Crystal	System	Theory	q<sub>Bader</sub> of the reacting N atom at the transition state [e]	q<sub>Bader</sub> of the reacting Mo atom at the transition state [e]	q<sub>Bader</sub> of the reacting C atom at the transition state [e]
clean (100)-oriented TiN surface	reaction [C6H6N]* + Mo(CO)6 → [C6H6N]Mo(CO)5* + CO at a full inhibitor layer of aniline (bound by aniline → C6H6N* + ½ H2; 4.5 per nm²), less one molecule per cell,, surface cell area 1.78 nm²	r²SCAN+rVV10	-1.26	1.48	1.10